r2SCAN+D3(BJ) predicts that monoclinic C₄H₁₀Se (P2₁) (under 3 GPa) has a lowest zone-centre optic mode frequency (negative when imaginary) of 45.13 cm-1.
GGA-PBEsol gives tetragonal CuGa₃As₂Se₂ (P4̄m2) a lowest zone-centre optic mode frequency (negative when imaginary) of 55.28 cm-1.
GGA-PBEsol gives Zn3SeTe2 (I-4m2) a lowest zone-centre optic mode frequency (negative when imaginary) of 54.11 cm-1.
PET-MAD-S 1.6 (machine-learned potential) predicts that BaPb4S5 (Immm) has a lowest zone-centre optic mode frequency (negative when imaginary) of -39.96 cm-1.
rVV10 predicts that monoclinic C₄H₉Cl₂F₃O₃PTeSb (P2₁/c) has a lowest zone-centre optic mode frequency (negative when imaginary) of 26.46 cm-1.
PET-OMat-S (machine-learned potential) gives Ti2Co3Ni2Al3 (P4mm) a lowest zone-centre optic mode frequency (negative when imaginary) of 75.64 cm-1.
r2SCAN+D3(BJ) gives monoclinic C₆Cl₂N₂S₄ (P2₁/c) (under 6 GPa) a lowest zone-centre optic mode frequency (negative when imaginary) of 42.49 cm-1.
MACE-MPA-0 (machine-learned potential) predicts that In2Al5As6Bi (R3m) has a lowest zone-centre optic mode frequency (negative when imaginary) of 21.23 cm-1.
GGA-PBEsol gives tetragonal Ti₄CuNi (P4/mmm) a lowest zone-centre optic mode frequency (negative when imaginary) of 113.0 cm-1.
HSE06+D3 predicts that tetragonal CSe₂ (P4₂/mnm) (under 4 GPa) has a lowest zone-centre optic mode frequency (negative when imaginary) of 52.08 cm-1.
PET-OMat-S (machine-learned potential) gives L10 FePd a lowest zone-centre optic mode frequency (negative when imaginary) of 193.8 cm-1.
SevenNet-0 (machine-learned potential) gives SrCdCu4O6 (Pmm2) a lowest zone-centre optic mode frequency (negative when imaginary) of 53.35 cm-1.
LDA gives cubic TaIrCo₄ (F4̄3m) (remark: doubtful) a lowest zone-centre optic mode frequency (negative when imaginary) of 82.91 cm-1.
PET-MAD-S 1.6 (machine-learned potential) gives Sr2CaGa2As4 (C2/m) a lowest zone-centre optic mode frequency (negative when imaginary) of 72.06 cm-1.
MACE-MPA-0 (machine-learned potential) gives Sr2Lu2O5 (P4/mmm) a lowest zone-centre optic mode frequency (negative when imaginary) of -87.46 cm-1.
GGA-PBEsol gives monoclinic Co₃Pt₃Cu (Cm) a lowest zone-centre optic mode frequency (negative when imaginary) of 80.66 cm-1.